First-principles data

non-crystalline In-Ga oxide of metal composition In:Ga = 3:1, O atom (bonded to 3 In; to 4 In without the defect; 3.28 Å from the defect) at an O vacancy (charge +2; the missing O was bonded to 4 In; nearest metals In at 2.0 Å, In at 2.2 Å, In at 2.3 Å, In at 3.0 Å and Ga at 3.2 Å)
functional: HSE06 on r²SCAN geometries
remark: such values missed their lab check; a learned potential made the glass
¹⁷O quadrupolar coupling constant C_Q: 4.38 MHz

elementary step CHCHCCH* → CHCHC* + CH* on θ-CuAl2(001) with Al termination
functional: optB88-vdW//rev-vdW-DF2
remark: the same calculation in rev-vdW-DF2 missed its lab check
activation barrier relative to the adsorbed reactant: 1.20 eV

borosilicate glass with a 4:15 molar ratio of boron to silicon (model composition Si30B8O72), one Ar atom, at one cell's bottleneck, in a ring of 7 Si, 1 B and 8 O atoms, centred 1.94 Å from the nearest atom of the undisturbed glass, closest contact Ar to O 2.65 Å
functional: rev-vdW-DF2 on r²SCAN+rVV10 geometries
remark: not checked against measurements; the glass is a bond-switching model
activation energy of permeability (peak of the lowest-barrier path across the glass, gas-phase reference): 1.35 eV
bottleneck energy of the easiest diffusion path through the glass, relative to the most stable site: 1.58 eV

beta-Si3N4, zinc interstitial, charge +2, no free-carrier scattering, 1e20 defects/cm³
functional: HSE06 (partly with r²SCAN force constants) + T-matrix and Boltzmann transport
remark: the same calculation in r2SCAN missed its lab check on dopants that give free carriers; the defect's scattering is probably a little low; this method makes the pure crystal's conductivity far too high; rough, as an atom is too loosely held to be harmonic
mean defect-induced phonon scattering rate at 2 THz: 0.87 ns⁻¹
mean defect-induced phonon scattering rate at 3 THz: 6.8 ns⁻¹
mean defect-induced phonon scattering rate at 4 THz: 89 ns⁻¹
mean defect-induced phonon scattering rate at 6 THz: 44 ns⁻¹
mean defect-induced phonon scattering rate at 8 THz: 48 ns⁻¹
mean defect-induced phonon scattering rate at 12 THz: 51 ns⁻¹

clean TiN(100), S atom (bonded to H and C, and to Ti of the surface) of intact adsorbed EtSH, coverage 0.86 per nm²
functional: RPBE ΔSCF on r²SCAN+rVV10 geometries
remark: not checked against measurements
core-level S 2p3/2 binding-energy shift (relative to S bonded to H and C in gaseous EtSH, after adding the adsorbate-free surface's work function): -2.29 eV

gaseous SiH2I, name: iodosilyl radical
functional: r²SCAN-D4//ωB97X-D3(BJ)
remark: not checked against measurements
ionization energy without geometry relaxation: 8.50 eV
EA_vert: 1.23 eV
adiabatic electron affinity Eea: 2.01 eV
vertical electron detachment energy of the anion: 2.52 eV

sinoite (Si2ON2), manganese interstitial
functional: HSE06
Mn–O nearest-neighbour bond length for charge +2: 2.18 Å
Mn–O nearest-neighbour bond length for charge +1: 2.16 Å
Mn–O nearest-neighbour bond length for charge -1: 2.33 Å
Mn–N nearest-neighbour bond length for charge -3: 2.02 Å

hydrolytic cleavage of the germanium–silicon bond of the SiGe model compound GeH2(SiH3)-SiH3 facilitated by aqueous HF, 3 further explicit waters, etchant at 1 mol/L, direct path with no adduct
functional: ωB97M-V/C-PCM//B3LYP-D4
remark: this method missed its lab check; ωB97M-V's barriers for Ge and SiGe are far above those from measured etch rates
ΔG‡(25 °C, largest rise from reactants or any earlier minimum): 194.6 kJ mol⁻¹
log10 of the per-bond transition state theory rate in s⁻¹ at 25 °C in 1 M etchant: -21.3

(0001)-oriented wurtzite ZnO with a hydroxyl-terminated surface carrying 5.6 bridged OH groups/nm², aniline adsorbed, 1.08 nm² cell
functional: transition-state theory on r²SCAN+rVV10
remark: not checked against measurements; includes a rearrangement of the surface; the polar slab has an unscreened field
Arrhenius activation energy of molecular desorption at 250 °C: 1.58 eV
log10 of the prefactor of molecular desorption in s⁻¹ at 250 °C: 18.4
lg(k_des/s⁻¹), molecular desorption, T = 150 °C: -0.5
lg(k_des/s⁻¹), molecular desorption, T = 250 °C: 3.2
lg(k_des/s⁻¹), molecular desorption, T = 350 °C: 5.6
lg(k_des/s⁻¹), molecular desorption, T = 450 °C: 7.3

amorphous In-Ga-Zn oxide (In:Ga:Zn = 1:3:2), Ga atom (bonded to 4 O; to 5 O without the defect; 2.17 Å from the defect) at an O vacancy (charge +2; the missing O was bonded to 1 In and 3 Ga; nearest metals Ga at 2.2 Å, In at 2.3 Å, Ga at 2.5 Å, Ga at 2.6 Å and Ga at 3.0 Å)
functional: r2SCAN
remark: not checked against measurements; a learned potential made the glass; without the cell's charged background, about 0.2 eV higher per unit of positive charge; with the core hole its sign may differ
initial-state Ga 1s core-level binding energy shift relative to the Ga average in the defect-free film: 0.51 eV
change in the atom's initial-state Ga 1s binding energy on introducing the defect: 0.31 eV

Ni-for-Pt substitution in a freestanding 1T-phase PtS2 monolayer
functional: dielectric-dependent range-separated hybrid r²SCAN
remark: such values missed their lab check
ε(0/−1) − Ev: 2.19 eV
Ec − ε(0/−1): 0.97 eV
defect level ε(0/-1) with respect to the vacuum level: -5.07 eV

2D SnSe (monolayer, SnS prototype), at -4% biaxial strain, relaxed from a polar start
functional: r²SCAN+rVV10
remark: not checked against measurements
valence band maximum relative to the vacuum above (at 0.74 of the way from Γ to X): -4.402 eV
conduction band edge at Γ with respect to the vacuum level above the slab: -3.298 eV

InGaZnO4 [No. 10], oxygen divacancy, Ga and Zn ordered in rows, charge 0, on the O site with 2 Ga at 1.88 to 2.15 Å and 2 Zn at 1.97 Å, atom: Zn with 4 O at 2.01 to 2.26 Å, 1.7 Å from the defect
functional: HSE06 ΔSCF on r²SCAN geometries
remark: such values missed their lab check, which had only other elements
Zn 2p BE shift vs. pristine crystal: 0.22 eV

ordered In0.75Al0.25As [No. 215], boron-on-arsenic substitution, an ordered alloy, with the pure elements as reservoirs
functional: HSE06
remark: not checked against measurements
formation energy with the Fermi level at midgap: 3.57 eV
most stable charge state with the Fermi level at midgap: -2 e
energy of formation for net charge -1 with the electron chemical potential at the VBM: 4.17 eV
energy of formation for net charge -2 with the electron chemical potential at the VBM: 4.61 eV

hydrogenated amorphous silicon carbonitride (SiCN:H) with 39% H (modelled as Si36N22C28H54), reaction Si-N + HBr → Si-Br + H-N of one molecule with one Si-N bond, at one 1.79 Å bond picked for a low product, with the attacked Si bonded to 4 N, and the leaving N to 3 Si at angles of 112° and 127° to the bond, before the molecule comes
functional: r²SCAN+rVV10
remark: the glass is a bond-switching model
QTAIM charge of the attacked Si center: 3.08 e
net Bader charge on the departing N: -2.32 e

HfCp2Cl2 adsorbed on bare β-Mo2N(001), coverage 0.69 per nm², intact
functional: vdW-DF2
remark: the same calculation in r2SCAN+rVV10 missed its lab check; the surface is metastable, as it has a lower form; at best metastable, as a reacted form is lower in r2SCAN+rVV10
E_ads (negative for stable adsorption): -0.92 eV

chlorine-passivated silicon (001) surface with 2×1 periodicity, reaction SiH4(g) + Cl* → H* + SiH3Cl(g) (exchange with a surface group; the two bonds swap partners) at a surface Ge atom next to Ge, 2.36 nm² cell
functional: r²SCAN+rVV10
remark: not checked against measurements; includes a rearrangement after desorption; other bonds change too
product desorption energy: -0.11 eV

bare zinc-blende ZnS(110), surface S atom (bonded to 3 Zn; level with the surface's top heavy atom; one of 6 alike)
functional: PBEsol ΔSCF on r²SCAN+rVV10 geometries
remark: its lab check passed, but had no case like this
binding energy Eb of the sulfur 2p3/2 level with respect to the vacuum level on a scale anchored to one measured peak: 167.00 eV
S 2p3/2 binding energy shift relative to the substrate peak: -0.17 eV

RuAl [No. 221], off-center C on the Al site
functional: r2SCAN
defect relaxation volume (216-site supercell): -1.5 Å3
separation between the defect atom and its nearest Ru neighbour: 2.02 Å
Δr(C), displacement of the defect atom from the site centre: 1.15 Å
QTAIM charge of the C defect atom: -0.97 e

gaseous Sn(NH2)4, name: tetraamidotin
functional: ωB97X-D3(BJ)
Sn partial atomic charge (Hirshfeld): 0.68 e
net Hirshfeld charge per NH₂ group: -0.17 e

clean Rh(111) surface, N atom (in C6H18HfN3; bonded to 2 C and Hf) of the adsorbed product of the step Hf(NMe2)4 → Hf(NMe2)3* + NMe2*, coverage 1.01 per nm²
functional: RPBE ΔSCF on r²SCAN+rVV10 geometries
remark: not checked against measurements; the product may have lower forms; the hole is probably overscreened in this small cell
chemical shift of the nitrogen 1s binding energy relative to N with 2 C and one Hf as neighbours in TDMAH vapour, with the surface's pre-adsorption work function added: 0.04 eV

tetragonal (P42/nmc) HfO2 with Lu on 3.12% of the cation sites and Ta on 3.12% of the cation sites, stress-free, one quasi-random Hf30LuTaO64 cell
functional: LDA
remark: the same calculation in r2SCAN+rVV10 missed its lab check
total energy relative to the ferroelectric orthorhombic phase (Pca21): 64.1 meV per formula unit

Si segregated to the Σ11 (113)[1-10] symmetric tilt GB in face-centred cubic Ir, substituting for Ir, 8.16 solute atoms per nm²
functional: r²SCAN + Landauer transport
remark: this method missed its lab check on pure metals' clean boundaries; the solute changed the boundary's structure; may not be converged
excess specific resistance relative to the clean boundary: 0.449 fΩ m²
specific resistance (resistance × area): 0.733 fΩ m²
mean electron reflectivity: 59.9 %
Landauer conductance per unit cross-sectional area: 0.8172 ×10¹⁵ S/m²

gaseous SiClI⁺, doublet, cation of: chloroiodosilylene
functional: ωB97X-D3(BJ)
harmonic normal-mode frequency no. 1 of 3 counted from the lowest: 138 cm-1
harmonic normal-mode frequency no. 2 of 3 counted from the lowest: 391 cm-1
harmonic normal-mode frequency no. 3 of 3 counted from the lowest: 668 cm-1

amorphous mixed oxide of indium, gallium and zinc in the atomic proportions 5:1:6, O atom (bonded to 2 In and 1 Zn; 2.90 Å from the defect) at interstitial H (charge +1; as a hydroxyl; nearest metals Zn at 2.3 Å, Zn at 2.5 Å, In at 2.5 Å, In at 2.7 Å and In at 2.9 Å)
functional: r2SCAN
remark: not checked against measurements; a learned potential made the glass; without the cell's charged background, about 0.2 eV higher per unit of positive charge; with the core hole its sign may differ
initial-state O 1s core-level binding energy shift relative to the O average in the defect-free film: -0.58 eV
change in the atom's initial-state O 1s binding energy on introducing the defect: 0.12 eV

amorphous form of Ga2O3, Ga atom (bonded to 5 O; 3.24 Å from the defect) at interstitial H (charge -1; as H on metal; nearest metals Ga at 1.6 Å, Ga at 1.7 Å, Ga at 2.5 Å, Ga at 2.6 Å and Ga at 3.2 Å)
functional: r2SCAN
remark: not checked against measurements; a learned potential made the glass; usually not the lowest form at this charge; without the cell's charged background, about 0.2 eV higher per unit of positive charge; with the core hole its sign may differ
initial-state Ga 1s core-level binding energy shift relative to the Ga average in the defect-free film: -0.17 eV
change in the atom's initial-state Ga 1s binding energy on introducing the defect: -0.09 eV

first transition state in the aqueous cleavage of the Sn-O bond of Sn(CH3)(OH)2-OSn(OH)2CH3 (a cluster model of a tin-oxo resist) by two HF, 3 further explicit waters, etchant at 1 mol/L, its parts already together, a path on which the metal first binds the new group; at this point: Sn-F forms
functional: B3LYP-D4/C-PCM
internuclear distance of the scissile Sn–O bond to the leaving group: 2.072 Å
abs(ν_imag): 54 cm-1
tin–fluorine separation along the forming bond: 3.094 Å
∠(incoming group···central atom–leaving group): 84 degrees

stepped 4H-SiC(000-1) surface with bilayer steps, H-terminated except at the reaction site, reaction H(g) + Cl* → HCl(g) (abstraction by a radical) at a surface Si atom at a step's edge, a neighbouring Si bears H, 2.62 nm² cell
functional: transition-state theory on r²SCAN+rVV10
remark: this method missed its lab check on barriers
log10 of the reaction rate per free site in s⁻¹ from the gas at 1 Torr and 1100 °C: 4.0
log10 of the reaction rate per free site in s⁻¹ from the gas at 1 Torr and 1350 °C: 4.3
log10 of the reaction rate per free site in s⁻¹ from the gas at 1 Torr and 1600 °C: 4.4

clean Ru(0001) vs. SiOCH modelled as methylated a-SiO2 with 2.8 Si-CH3/nm² and 1.4 OH/nm², initial uptake of tricarbonyl(trimethylenemethane)ruthenium after the inhibitor bis(dimethylamino)dimethylsilane (100 Pa; a full layer wherever it stays), precursor at 10 Pa
functional: transition-state theory on rev-vdW-DF2//r²SCAN+rVV10 (no better than guessing on published processes)
remark: this method missed its lab check on sticking probabilities; first steps on ideal surfaces, not a film's selectivity; one patch of a glass that a learned potential made; the limits are for a further step that takes 1 s or no time; the slab may have a lower form; this approach missed its lab check on selectivity; uptake on Ru(0001) may be too high; uptake on SiOCH may be too high
lower limit of log10 of the uptake-rate ratio Ru(0001)/SiOCH at 150 °C: 8.7
upper bound on log10 of the uptake-rate ratio, Ru(0001) to SiOCH, at 150 °C: 9.8

reaction Ru(tmm)(CO)* → Ru(CO)* + tmm* on Ru/Si-terminated CsCl-type RuSi(110), tmm: trimethylenemethane
functional: harmonic transition-state theory on RPBE//rev-vdW-DF2
remark: the barrier may be too low, as DFT didn't follow the whole path; DFT didn't follow the whole path
200 °C forward rate constant, log10(k/s⁻¹): -7.4
300 °C forward rate constant, log10(k/s⁻¹): -3.8
400 °C forward rate constant, log10(k/s⁻¹): -1.3
log10 of the reverse rate constant in s⁻¹ at 300 °C, per site at unit coverages: 2.7

Br–Kr pair (neutral atoms, isolated), lowest electronic state found, spin-unrestricted
functional: scalar-relativistic r²SCAN
excess of α over β electrons at an interatomic distance of 0.3 Å: 1
excess of α over β electrons at an interatomic distance of 0.35 Å: 1
excess of α over β electrons at an interatomic distance of 0.4 Å: 3
excess of α over β electrons at an interatomic distance of 0.45 Å: 1
excess of α over β electrons at an interatomic distance of 0.5 Å: 1
excess of α over β electrons at an interatomic distance of 0.6 Å: 3

phosphosilicate glass with one P to eight Si (modelled as Si32P4O74), reaction Si-O + HCl → Si-Cl + H-O of one molecule with one Si-O bond, at one 1.62 Å bond picked as typical, with the attacked Si bonded to 4 O, and the leaving O to 2 Si at an angle of 141° to the bond
functional: r²SCAN on r²SCAN+rVV10 geometries
remark: not checked against measurements; the glass is a bond-switching model
relative energy ΔE of the reactant complex (free gas + empty glass = 0): 0.39 eV